First-principles data

With RPBE, we obtain for H diffusion along the coincidence interface of Mo(110) with Ti(0001) (matched at 15:14 surface cells, rotated by 0.4°, Ti strained by 1.4% and -0.6%) (remark: the same calculation in r2SCAN missed its lab check; an idealized interface; the defect probably lies lower away from the interface; a lower structure of the clean boundary exists) a segregation energy from the Mo lattice interior, most stable bulk site as reference (negative = stable segregation) of -1.04 eV.
Calculations on C diffusion along the coincidence interface of Mo(110) with TiN(001) (matched at 12:10 surface cells, rotated by 26.2°, TiN strained by -1.9% and -4.1%) with RPBE (remark: the same calculation in r2SCAN missed its lab check; an idealized interface) yield a segregation energy from the Mo lattice interior, most stable bulk site as reference (negative = stable segregation) of -2.40 eV.
Calculations on Mn at the Σ17 (530)[001] symmetric tilt grain boundary in bcc Mo (1.15 solute atoms per nm²) with DFT (PBEsol) (remark: the same calculation in r2SCAN missed its lab check) yield an energy change on moving the solute from its most stable bulk Mo site to the most stable segregation site (negative if bound) of -0.66 eV.